Calculated properties

Q: What does r²SCAN give for orthorhombic Ga3Al4 (No. 71)?
A: The lightness (L*) is 97, the a* (CIELAB colour) is 0.00, the b* (CIELAB color) is 0.00 and the chroma C* is 0.00.

Q: What does r2SCAN+U shifted to the HSE06 gap give for Ta3Mo(PO4)6 (R3)?
A: The theoretical onset energy in excess of the band gap E_g is 0.05 eV, the absorption threshold for vertical transitions at α = 10 μm⁻¹ is 4.57 eV, the absorption coefficient at 589 nm from direct transitions is 0.00 per μm and the theoretical maximum power conversion efficiency of a 0.5 μm thick solar cell from direct absorption is 9.1 %.